crystal & symmetry & theory & lowest optical phonon frequency at Γ (imaginary shown as negative) [1/cm] & direction-averaged optical dielectric constant & n$_{avg}$ (long-wavelength limit, mean over directions) \\
\hline
NaBrF$_2$ & P6$_3$/mmc, No. 194 & r2SCAN+D3(BJ) & -46.67 & 2.385 & 1.544 \\